Calculated properties

KTl2V3F12 (space group R-3m)
functional: HSE06 hybrid DFT
computed minimum direct band gap: 3.13 eV
computed electronic band gap E$_g$ with SOC included: 3.11 eV

Na$_4$H$_3$Cl (space group R$\bar{3}$m, No. 166)
functional: HSE06 hybrid DFT
computed minimum direct band gap: 5.03 eV
computed electronic band gap E$_g$ with SOC included: 4.92 eV

LiBaAuSe2 (space group Cmme)
functional: HSE06 hybrid DFT
computed minimum direct band gap: 1.93 eV
computed electronic band gap E$_g$ with SOC included: 1.61 eV
computed smallest same-k valence-to-conduction gap with SOC: 1.80 eV

C$_{12}$H$_8$O$_{14}$Sr$_2$ (space group P$\bar{1}$, No. 2)
functional: HSE06 hybrid DFT
computed minimum direct band gap: 3.92 eV
computed electronic band gap E$_g$ with SOC included: 3.89 eV

cesium calcium copper chloride (Cs$_2$CaCu$_2$Cl$_6$) (space group C2/m, No. 12)
functional: HSE06 hybrid DFT
computed minimum direct band gap: 4.40 eV
computed electronic band gap E$_g$ with SOC included: 4.27 eV

Nb2NiRuSn2 (space group I-42d)
functional: HSE06 hybrid DFT
computed minimum direct band gap: 0.88 eV
computed electronic band gap E$_g$ with SOC included: 0.57 eV
computed smallest same-k valence-to-conduction gap with SOC: 0.87 eV

cotunnite-type SrH2 (space group Pnma)
functional: GW (G0W0 from r²SCAN)
computed minimum direct band gap: 6.12 eV
Z(VBM): 0.78
spectral weight of the quasiparticle peak at the CBM: 0.82
computed electronic band gap E$_g$ with SOC included: 5.36 eV
computed smallest same-k valence-to-conduction gap with SOC: 6.12 eV

LiAgTe (space group F-43m)
functional: HSE06 hybrid DFT
computed minimum direct band gap: 1.11 eV
computed electronic band gap E$_g$ with SOC included: 0.86 eV
computed smallest same-k valence-to-conduction gap with SOC: 0.86 eV